Calculated properties

* Cd3ZnSeTe3 (R3m), at 0.5 GPa: SCAN electron effective mass m* 0.08 mₑ
* Lu$_{2}$Hf$_{2}$O$_{7}$ pyrochlore: r2SCAN+rVV10 electron effective mass m* 0.54 mₑ
* 15R-SiC (R3m), -1% (0001) biaxial strain: DFT (PBEsol) electron effective mass m* 0.35 mₑ; vs observed: unstrained SiC (15R, R3m): electron mass 1 m_e
* NaAgNb$_{2}$O$_{6}$ (R3): DFT (r2SCAN) (remark: doubtful: the result may have an error that comes from the set-up or the analysis) electron effective mass m* 1.07 mₑ
* hexagonal InGaO$_{3}$ (P6$_{3}$/mmc): DFT (PBEsol) electron effective mass m* 0.19 mₑ
* AlB$_{5}$N$_{6}$ (Amm2): r2SCAN+D3(BJ) (remark: doubtful) electron effective mass m* 0.79 mₑ
* InBPSb (R3m): DFT (PBE) (remark: doubtful) electron effective mass m* 0.29 mₑ
* Hf$_{3}$SnO$_{8}$ (Amm2): DFT (PBEsol) electron effective mass m* 0.52 mₑ